| crystal | symmetry | case | method | remark | magnetic moment [μB/atom] |
|---|---|---|---|---|---|
| Fe3Pb2Ge | P-6m2, No. 187 | - | v2-sregTM | - | 1.1 |
| Rb2MnHgCl6 (100) | Fm-3m, No. 225 | t_film = 7.2 Å | r2SCAN+rVV10 | not the ground state; doubtful: the run may have ended in a false, metastable or unconverged electronic or spin state | 0.3 |
| Cr6Rh5Pt (001) | Immm, No. 71 | t_film = 5.6 Å | v2-sregTM | doubtful: the cells may be in different spin or electronic states, so their differences needn't come from the stated change | 0.6 |
| FePd4Co3Pt | Cm, No. 8 | - | PBEsol | - | 1.2 |
| LaCo2AsN | Cmcm | - | r2SCAN+rVV10 | - | 0.6 |
| SmAgPb (10-10) | P63mc, No. 186 | t_film = 4.2 Å | PBEsol | - | 2.1 |
| Mn2PtNi9 (0001) | P-3m1, No. 164 | t_film = 12.3 Å | r2SCAN | - | 1.2 |
| Fe3As (0001) | P63/mmc, No. 194 | t_film = 8.4 Å | BEEF-vdW | - | 1.9 |